Ga3B2As4Sb (R3m, No. 160) by MACE-MPA-0+D3(BJ) (machine-learned potential) -> single-crystal elastic constant C44 24.11 GPa
SnMgAs2 (R3m, No. 160) by PET-OMat-S (machine-learned potential) -> single-crystal elastic constant C44 15.88 GPa
In2SeS (R3m, No. 160) by BLYP+D3 -> single-crystal elastic constant C44 12.42 GPa
In2SbP (P3m1, No. 156) by GGA-PBE -> single-crystal elastic constant C44 18.74 GPa, VRH Poisson's ratio 0.290, longitudinal wave speed cL in a polycrystal 3.812 km/s, speed of sound (shear waves, polycrystal) 2.074 km/s, ΘD (elastic) 218.6 K
RuTiBa2O6 (P4/mmm, No. 123) by MACE-MPA-0 (machine-learned potential) -> single-crystal elastic constant C44 87.97 GPa
Ta3WV2C6 (P-6, No. 174) by PET-OMAD-S (machine-learned potential) -> single-crystal elastic constant C44 128.8 GPa, ω_max(Γ) of the simulation cell 800.5 1/cm, VRH Poisson's ratio 0.301, longitudinal wave speed cL in a polycrystal 6.165 km/s, speed of sound (shear waves, polycrystal) 3.286 km/s, ΘD (elastic) 493.5 K
cubic rubidium hexaiodostannate by PBEsol+D3(BJ) (remark: doubtful) -> single-crystal elastic constant C44 14.95 GPa
Zn5SeTe4 (R3m) by PET-MAD-S 1.6 (machine-learned potential) -> single-crystal elastic constant C44 22.07 GPa, VRH Poisson's ratio 0.283, longitudinal wave speed cL in a polycrystal 3.840 km/s, speed of sound (shear waves, polycrystal) 2.113 km/s, ΘD (elastic) 232.8 K
tetragonal TlInTe2 (I4/mcm) by PET-OMat-S (machine-learned potential) -> single-crystal elastic constant C44 6.20 GPa, VRH Poisson's ratio 0.311, longitudinal wave speed cL in a polycrystal 2.027 km/s, speed of sound (shear waves, polycrystal) 1.063 km/s, ΘD (elastic) 108.3 K; vs experimental value: Debye temperature 148 K (TlSe type)
MoCoNiSi3 (R3m) by PET-OMat-S (machine-learned potential) -> single-crystal elastic constant C44 76.55 GPa, VRH Poisson's ratio 0.334, longitudinal wave speed cL in a polycrystal 6.502 km/s, speed of sound (shear waves, polycrystal) 3.245 km/s, ΘD (elastic) 453.0 K
Cr2WNbN2 (P4/nmm, No. 129) by MACE-MPA-0 (machine-learned potential) -> single-crystal elastic constant C44 74.38 GPa, VRH Poisson's ratio 0.337, longitudinal wave speed cL in a polycrystal 6.278 km/s, speed of sound (shear waves, polycrystal) 3.114 km/s, ΘD (elastic) 468.1 K
AlGaAsSb (P3m1, No. 156) by PET-OMat-S (machine-learned potential) -> single-crystal elastic constant C44 26.34 GPa, VRH Poisson's ratio 0.253, hardness (Vickers, empirical estimate) 4.813 GPa, longitudinal wave speed cL in a polycrystal 4.600 km/s, speed of sound (shear waves, polycrystal) 2.643 km/s, ΘD (elastic) 292.4 K
Ta2Ba3O8 (R-3m, No. 166) by SevenNet-l3i5+D3(BJ) (machine-learned potential) -> single-crystal elastic constant C44 20.38 GPa, ω_max(Γ) of the simulation cell 855.8 1/cm, VRH Poisson's ratio 0.344, longitudinal wave speed cL in a polycrystal 3.999 km/s, speed of sound (shear waves, polycrystal) 1.951 km/s, ΘD (elastic) 250.1 K
GaInS3 (R32, No. 155) by PET-OMAD-S (machine-learned potential) -> single-crystal elastic constant C44 20.43 GPa, VRH Poisson's ratio 0.351, longitudinal wave speed cL in a polycrystal 5.083 km/s, speed of sound (shear waves, polycrystal) 2.438 km/s, ΘD (elastic) 300.9 K
Hg4MgS5 (R3m, No. 160) by GGA-PBE -> single-crystal elastic constant C44 14.08 GPa
Sn5SiGe6 (P3m1, No. 156) by MACE-MPA-0 (machine-learned potential) -> single-crystal elastic constant C44 21.50 GPa
CuCo2 (I4/mmm, No. 139) by PET-OMat-S (machine-learned potential) -> single-crystal elastic constant C44 121.7 GPa, VRH Poisson's ratio 0.311, longitudinal wave speed cL in a polycrystal 5.500 km/s, speed of sound (shear waves, polycrystal) 2.881 km/s, ΘD (elastic) 429.0 K
Al2CoRu (P4/mmm, No. 123) by PET-OMat-S (machine-learned potential) -> single-crystal elastic constant C44 120.9 GPa, VRH Poisson's ratio 0.262, longitudinal wave speed cL in a polycrystal 6.715 km/s, speed of sound (shear waves, polycrystal) 3.813 km/s, ΘD (elastic) 541.6 K
NiPd2IrGe2 (P4/nmm, No. 129) by PET-OMat-S (machine-learned potential) -> single-crystal elastic constant C44 18.39 GPa
CuCo6 (R-3m, No. 166) by SevenNet-l3i5 (machine-learned potential) -> single-crystal elastic constant C44 65.35 GPa, VRH Poisson's ratio 0.299, longitudinal wave speed cL in a polycrystal 5.313 km/s, speed of sound (shear waves, polycrystal) 2.843 km/s, ΘD (elastic) 424.3 K
ScAl2InO6 (R3) by SevenNet-l3i5 (machine-learned potential) -> single-crystal elastic constant C44 87.11 GPa, ω_max(Γ) of the simulation cell 671.1 1/cm, enthalpy of mixing ΔH_mix from the R3 end members ScIn3O6 and ScAl3O6 19.13 meV atom⁻¹, VRH Poisson's ratio 0.275, longitudinal wave speed cL in a polycrystal 7.705 km/s, speed of sound (shear waves, polycrystal) 4.293 km/s
Pb2Al2La (P-3m1, No. 164) by SevenNet-0 (machine-learned potential) -> single-crystal elastic constant C44 9.88 GPa
Cd2AsI (P3m1) by PET-OMAD-S+D3(BJ) (machine-learned potential) -> single-crystal elastic constant C44 2.59 GPa, VRH Poisson's ratio 0.377
GaInS2 (P3m1, No. 156) by PET-MAD-S 1.6+D3(BJ) (machine-learned potential) -> single-crystal elastic constant C44 11.38 GPa